ordered GaP0.5As0.5 [P1], germanium at the gallium position (GeGa) (site 3 of 4), under +2% of biaxial strain in the (010) plane ({110} on the underlying cubic axes), 1 in 16
functional: PET-MAD-S 1.6 (machine-learned potential)
substitutional energy: 1.05 eV

CaCuBi2 [P4/nmm], antimony at the bismuth position (SbBi) (8-fold site), 1 in 16
functional: DFT (r2SCAN)
substitutional energy: -0.12 eV

chalcopyrite CuBS2, bromine at the sulfur position (BrS), 1 in 16
functional: SevenNet-l3i5 (machine-learned potential)
substitutional energy: 0.97 eV

CaCuSb [P6_3/mmc], strontium at the calcium position (SrCa), 1 in 8
functional: mBEEF
remark: doubtful: it includes the strain energy of another functional's geometry
substitutional energy: -0.07 eV

copper(I) oxide [Pn-3m], gallium at the copper position (GaCu), 1 in 16
functional: DFT (PBEsol)
substitutional energy: -0.15 eV

Fe3Pt2Ni7 [P4/mmm], manganese at the nickel position (MnNi) (next to 4 Fe and 8 Ni), 1 in 28
functional: PET-OMat-S (machine-learned potential)
substitutional energy: 0.20 eV

ordered Hf0.75Ti0.25S1.25Se0.75 [Cm], bromine at the selenium position (BrSe) (next to 2 Hf and 1 Ti), 1 in 9
functional: rVV10
remark: doubtful: it relaxed to a cell whose proportions differ from the given one's by over 8%
substitutional energy: -0.80 eV

scandium digermanide [C2/c], zirconium at the scandium position (ZrSc), 1 in 10
functional: DFT (r2SCAN)
substitutional energy: -0.24 eV

Sr5Ge2Si [I4/mcm], Ga substituting for Si, 1 in 4
functional: PET-OMAD-S (machine-learned potential)
substitutional energy: 0.33 eV

Sr2Ag3ZnAl4 [C222], cadmium at the silver position (CdAg) (4-fold site), 1 in 9
functional: DFT (LDA)
remark: doubtful: it includes the strain energy of another functional's geometry
substitutional energy: 0.12 eV

Hf5Si3 [P6_3/mcm], cobalt at the silicon position (CoSi), 1 in 12
functional: DFT (PBEsol)
substitutional energy: 1.98 eV

PdAl5 [I4/mcm], nickel at the palladium position (NiPd), 1 in 8
functional: mBEEF
remark: doubtful: it includes the strain energy of another functional's geometry
substitutional energy: 0.67 eV